Simulation summary

amorphous InGaZnO4, O atom (bonded to 2 In, 1 Ga and 1 Zn; 3.17 Å from the defect) at an O vacancy holding one H (charge -1; as H on metal; the missing O was bonded to 2 In and 1 Zn; nearest metals In at 2.0 Å, In at 2.1 Å, Zn at 2.4 Å, Ga at 2.8 Å and Ga at 2.9 Å)
functional: r²SCAN
remark: such values missed their lab check; a learned potential made the glass; metals trap two of the electrons, and in HSE06 such forms are almost never as stable as charge +1
C_Q(¹⁷O): -2.71 MHz
quadrupole asymmetry parameter η: 0.72